Computed values

According to r2SCAN, the (110) surface of ZnMnO2 in Pmn21 has a surface energy σ of 1.06 J/m^2.